{"formula": "sulfur", "sg": "P3121", "xc": "PBE+D3(BJ)", "calculated band gap [eV]": 1.8, "expt.": "S (native sulfur, Fddd): band gap 2.6 eV (approximate)"}